Nb(110)/Ti2N(111) | r²SCAN+rVV10 | work of separation 3.69 J/m² | work of adhesion (at most twice the metal's surface energy) 3.69 J/m² | contact angle 61 degrees | spacing 2.19 Å
Ta2O5(100) (C2/c) on a MgV2O6(001) (C2/m) substrate | r²SCAN+rVV10 | work of separation 0.89 J/m² | shortest distance across 1.84 Å | interface dipole 0.71 eV
amorphous Al2O3–Hf3Ni interface | r²SCAN with HSE06 band edges (remark: a learned potential made the glass; doubtful) | hole barrier 4.688 eV
Ga2AsP/amorphous Ta0.8Zr0.2O2.4 interface | r²SCAN with hybrid band edges (remark: a learned potential made the glass; this method failed its lab check) | electron barrier 0.809 eV | hole barrier 2.939 eV
ZnS(110) (F-43m) covered by CuGaSe2(110) (I-42d) | hybrid DFT (HSE06) (remark: this method missed its lab check) | conduction offset (film less substrate) -0.70 eV
P-3m1 Rb2PtC2(10-10) on P-4m2 AlGaAs2(100) [zincblende (110)] | r²SCAN+rVV10 | work of separation 0.29 J/m² | shortest distance across 3.35 Å | interface dipole -2.49 eV
InPO4(112) (Cmcm) contacted by HoTe(100) (Fm-3m) | r²SCAN+rVV10 with HSE06 band edges (remark: this method failed a lab check: a barrier's change between two metals on one substrate; 4f levels left out) | electron barrier 0.24 eV | hole barrier 4.28 eV
Au(001)/Li-ended LiAlO2(101) | r²SCAN+rVV10 (remark: this method failed a lab check: a work of adhesion's change between two substrates) | work of separation 0.66 J/m² | work of adhesion (at most twice the metal's surface energy) 0.66 J/m² | contact angle 122 degrees
In(101)/ZnAl2O4(001) | r²SCAN+rVV10 | spacing 2.85 Å
Ag(001)/La-ended La2SiO5(010) | r²SCAN+rVV10 (remark: this method failed a lab check: a work of adhesion's change between two substrates) | work of separation 0.65 J/m² | work of adhesion (at most twice the metal's surface energy) 0.65 J/m² | contact angle 120 degrees
Ag(001)/Li2O(111) | r²SCAN+rVV10 | spacing 2.31 Å
Mg3La deposited on BP(001) | r²SCAN with HSE06 band edges (remark: this method failed its lab check) | electron barrier 0.88 eV | hole barrier 1.07 eV